Calculated properties

## Ta at the coincidence interface of Ru(0001) with β-Si3N4(0001), one solute atom per 1.58 nm², matched at 25:3 surface cells, rotated by 30°, Si3N4 strained by 2.6% and 2.6%
PBEsol results
remark: not checked against measurements; an idealized interface, with no sites tried inside the Si3N4
energy change on moving the solute from a substitutional site in bulk Ru to the most stable segregation site: -1.10 eV

## isolated slab with 6 metal-atom layers built from bulk ferroelectric Pca21 HfO2 in the (100) orientation, polar axis c, with 1 NH3 taken up on each face per 25 Å² cell
r²SCAN+rVV10 results
remark: not checked against measurements; sensitive to the arrangement of H
effective coordination number in cation layer 1, counted from the surface with the higher vacuum level: 6.2
effective coordination number in cation layer 2, counted from the surface with the higher vacuum level: 6.6
effective coordination number in cation layer 3, counted from the surface with the higher vacuum level: 6.7
effective coordination number in cation layer 4, counted from the surface with the higher vacuum level: 6.7
effective coordination number in cation layer 5, counted from the surface with the higher vacuum level: 6.3
effective coordination number in cation layer 6, counted from the surface with the higher vacuum level: 5.3

## F-terminated Si0.5Ge0.5(100)-(2×1) surface with one F per dimer atom, etch step F2(g) → F (on a further Ge and a further Ge) + F (on its neighbour Si), with the surface's Ge-Ge parted (the first reaction of F2 near the Ge-Si back bond of (*Si)2GeF2; once the site has reacted with 1 F2), at a site where one Ge atom starts bonded to F at 1.72, F at 1.77, Si at 2.39, Si at 2.40 Å, 1.22 nm² cell
HSE06-D3(BJ)//r²SCAN+rVV10 results
remark: r2SCAN+rVV10 missed its lab check on barriers; another bond may react more easily; one random arrangement of the alloy; the saddle may be that of another motion
activation energy from the adsorbed state: 0.07 eV
energy of the TS referenced to the separated reactants: 0.03 eV
activation barrier in the reverse direction: 5.05 eV
max_(i<j) (E_j − E_i) along the reaction path: 0.07 eV

## gas-phase dissociation AlMe2(O2CH) → AlMe2 + O2CH
PBE0-D3(BJ)//ωB97X-D3(BJ) results
remark: not checked against measurements
bond cleavage energy at 0 K: 5.75 eV

## one vanadium atom on an unsupported 1T-PtSe2 monolayer with two selenium vacancies, one on each side, at the closest possible distance
HSE06+rVV10 on r²SCAN+rVV10 geometries results
remark: the same calculation in r2SCAN+rVV10 missed its lab check; may not be converged
saddle-point energy for permeation relative to the free atom: -4.27 eV
transition-state energy for passing through the sheet, relative to an adatom on the pristine sheet: -1.57 eV

## B2 adsorbed on Si-terminated C54-TiSi2(111)
r²SCAN+rVV10//rev-vdW-DF2 results
remark: the same calculation in rev-vdW-DF2 missed its lab check
formation energy relative to BH3(g) and H2(g): -1.53 eV

## first transition state in the aqueous cleavage of the Si-O bond of Si(OSiH3)2F-OSiH3 (a cluster model of SiO2) by water (helped by H2PO4⁻), 3 further explicit waters, etchant at 1 mol/L, associative path; at this point: Si-O forms
B3LYP-D4/C-PCM results
Si(central)–O(leaving) bond length: 1.640 Å
imaginary frequency magnitude: 120 cm-1
length of the partially formed Si-O bond: 2.317 Å
attack angle relative to the bond to the leaving group: 83 degrees

## amorphous In-Ga-Zn oxide (In:Ga:Zn = 3:1:2), O atom (bonded to 1 In and 3 Zn at 1.95 to 2.25 Å), defect-free, quenched sample 1
r2SCAN results
remark: such values missed their lab check; a learned potential made the glass
C_Q(¹⁷O): 1.51 MHz
asymmetry parameter of the nuclear quadrupole interaction: 0.89